{"compound": "Sb4S3Se2Te", "space_group": "#156", "system": "under uniaxial strain of +1.5% in the [1-100] direction", "method": "LDA", "volume [Å³ per atom]": 25.6}